Computed values

| Crystal | Space group | System | Functional | Remark | Result |
|---|---|---|---|---|---|
| Si | Fd-3m | interstitial B at the Lomer edge dislocation, Burgers vector 1/2⟨110⟩, line along ⟨110⟩, glide plane (001), core structure: 5/7 ring, one defect per 15.4 Å of line | HSE06 on r2SCAN geometries | the same calculation in r2SCAN missed its lab check; the crystal between the cell's cores is strongly sheared | binding energy to the dislocation (positive = attractive) for a mid-gap Fermi level, charge state -1 at the core and +1 in the bulk 1.65 eV; binding energy to the dislocation in charge state +1 (positive = attractive) 1.04 eV; binding energy to the dislocation in charge state -1 (positive = attractive) 2.29 eV |
| gas-phase dissociative ionization e⁻ + AlCl3(thf) → AlCl3⁺ + THF + 2 e⁻ | - | thf: tetrahydrofuran | r2SCAN-D4//ωB97X-D3(BJ) | not checked against measurements | reaction threshold energy from thermochemistry at 0 K 12.71 eV |
| HF$_2$⁻-mediated Ga–P bond scission in the GaP model cluster Ga(OH)$_2$(H$_2$O)-PH$_2$ in water | - | 3 additional explicit H₂O, etchant at 1 mol L⁻¹, path starting with binding of the new group at the metal center | PBE0-D3(BJ)/SMD//B3LYP-D4 | this method missed its lab check; in ωB97M-V/SMD it lies below a neighboring minimum, so is no barrier from that side; includes the metal's uptake of water; the metal may hold too few waters | relative Gibbs energy of TS3 (Ga-P scission, 25 °C, separated reactants = 0) 0.5 kJ/mol |
| R3c LiTaO$_3$ with a 180° domain wall on (10$\bar{1}$0) | - | X wall with the lattice strained -3% along both directions normal to the polar axis | r2SCAN+rVV10 | not checked against measurements | calculated band-gap energy (of a single domain, on the supercell's k-mesh) 4.4 eV; calculated band-gap energy (with the walls, on the supercell's k-mesh) 4.0 eV; valence-band offset relative to a single domain 0.06 eV; conduction band edge relative to a single domain's -0.38 eV |
| OH⁻-mediated W–O bond scission in the WO$_3$ model cluster WO$_2$(OH)-OWO$_2$OH in water | - | no further explicit waters, etchant at 1 mol/L, hydrolysis | LC-ωPBE-D3(BJ)/SMD//B3LYP-D4 | this method missed its lab check; the metal has fewer neighbors than in many solids, so may react far more easily than its film; the metal may hold too few waters; with so few waters the separated reactants lie too high, so the etchant seems too reactive; ωB97M-V's barriers on metals are below measured ones; forms with a further bridge, which can be much lower, were left out | activation free energy at 25 °C (largest rise from the reactants or any earlier minimum) 18.6 kJ/mol; log10 of the per-bond transition state theory rate in s⁻¹ at 25 °C in 1 M etchant 9.5 |
| β-Si$_3$N$_4$(0001) covered with NH$_2$ (6.0 nm⁻²) and NH (6.0 nm⁻²) | - | band of the antisymmetric N-H stretch of weakly hydrogen-bonded NH2 bonded to Si (one mode per cell) at the reacting site after the step N-H* + SiH3(NiPr2) → N-SiH3* + HNiPr2, slab model with a cell area of 1.5 nm² | r2SCAN+rVV10 | not checked against measurements; the product may have lower forms | IR intensity per cell from the dynamic dipole normal to the surface 2.6 km/mol |
| In-Zn-O in the amorphous phase (In:Zn at. ratio 1:3) | - | O atom (neighbours Zn at 1.92 Å (which has 4 O), In at 2.09 Å (6 O), In at 2.15 Å (5 O)), defect-free, melt-quenched sample 1 | HSE06 ΔSCF on r2SCAN geometries | not checked against measurements; a learned potential made the glass | O 1s XPS binding energy shift vs. the mean over O atoms in the defect-free film -0.66 eV |
| amorphous phase of In-Ga-Zn-O with 1:1:2 cation stoichiometry | - | In atom (neighbours O at 2.06, 2.15, 2.19, 2.23, 2.25 and 2.34 Å; nearest metal Zn at 3.01 Å; 4.73 Å from the defect) at an O vacancy (charge +1; the missing O was bonded to 2 In and 2 Zn; nearest metals In at 2.0 Å, Zn at 2.0 Å, In at 2.5 Å, Zn at 2.6 Å and Zn at 3.5 Å) | DFT (r2SCAN) | not checked against measurements; a learned potential made the glass; this method's Ga and In couplings were 30 to 70% too small in two measured radicals; the isotropic part lacks core polarization; this form is never the stable one in HSE06 | isotropic ¹¹⁵In HFCC 54.2 MHz; ¹¹⁵In hyperfine interaction along the principal axis of weakest coupling 53.7 MHz; principal ¹¹⁵In hyperfine coupling constant of intermediate magnitude 53.8 MHz; ¹¹⁵In hyperfine coupling tensor principal component (largest in magnitude) 55.3 MHz |
| SiH4 adsorbed on Si-terminated CoSi2(111) precovered with 16.1 Si per nm² | - | 1.12 nm² cell | optB88-vdW//rev-vdW-DF2 | the same calculation in rev-vdW-DF2 missed its lab check on clean surfaces | adsorption energy ΔE$_{ads}$ (exothermic negative) -0.24 eV; ΔE$_{ads}$ relative to the clean surface (positive = weaker adsorption) 0.02 eV |
| Nb on S's site in free-standing monolayer 2H-MoS2 | - | - | r2SCAN+rVV10 | not checked against measurements | formation energy of the uncharged defect relative to body-centred cubic niobium and alpha-sulfur 4.17 eV |
| germanium-doped Hf$_{0.5}$Zr$_{0.5}$O$_2$ in the polar Pca2_1 phase, Ge on 6.25% of cation sites | - | +2% biaxial strain relative to the polar phase's (001) plane, lowest-energy orientation for this phase, one Hf$_{15}$Zr$_{15}$Ge$_2$O$_{64}$ SQS cell | DFT (PBEsol) | not checked against measurements | energy relative to the polar orthorhombic Pca2_1 film -11.7 meV per formula unit |
| tetragonal SnO$_2$ (P42/mnm) with 6.25% of the Sn atoms replaced by Ge (1.7×10²¹ cm⁻³) | - | neutral dopants arranged periodically, fixed undoped r2SCAN cell, without spin-orbit interaction | DFT (r2SCAN) | the same calculation in HSE06 missed its lab check | calculated E$_g$(doped) − E$_g$(undoped), taken between host-like band edges -0.200 eV |